First-principles data

We ran DD-r2SCANH on CSe2 in Pa-3 (at 0.5 GPa) and found that its theoretical band gap is 4.5 eV.
We ran r2SCAN+SOC on Rh5Fe in P4/mmm (remark: not the ground state) and found that its theoretical band gap is 0.0 eV.
We ran rev-vdW-DF2 on TiZr3S4Se4 in P3m1 (remark: doubtful: the gap is so narrow that the bands may be crossed or inverted) and found that its theoretical band gap is 0.1 eV.
We ran GLLB-SC on Ba3PSb in Pmmn and found that its theoretical band gap is 1.7 eV.
We ran DFT-HSE06 on Mg4MnCd3S4Te4 in Cm (+4.5% uniaxial deformation along [010]) and found that its theoretical band gap is 2.3 eV.
We ran HSE06@PBE on InGa3Al2N6 in R3 (under biaxial strain of -2% in the (11-20) plane) and found that its theoretical band gap is 3.3 eV.
When ScNbF8 in Amm2 is calculated with GW (G₀W₀@PBEsol), the theoretical band gap is 8.2 eV.
We ran HSEsol on CaPtAl2 in Cmcm and found that its theoretical band gap is 0.0 eV.